1. In$_{2}$S$_{3}$ analogue of monolayer α-In$_{2}$Se$_{3}$, fixed-cell homogeneous polarization reversal path at a biaxial strain of -2%: DFT-r2SCAN (remark: not checked against measurements; rough) barrier out of a deeper well on the path 60 meV per 5-atom cell
2. Ga$_{2}$Se$_{3}$ analogue of monolayer α-In$_{2}$Se$_{3}$, fixed-cell homogeneous polarization reversal path at a biaxial strain of +2%: r²SCAN+rVV10 (remark: not checked against measurements; rough) barrier out of a deeper well on the path 25 meV per 5-atom cell